Simulation summary

Formula, System, Method, Remark, Mean θ_tilt (tail axis to surface normal) [degrees]
clean hexagonal La2O3(0001) slab, "ordered monolayer of the amine C12H27N (R-NH2 → RNH2*, R = dodecyl), 3.74 molecules per nm², 2 per cell", rev-vdW-DF2, this kind of calculation missed its lab check; such tilts were far too large, 52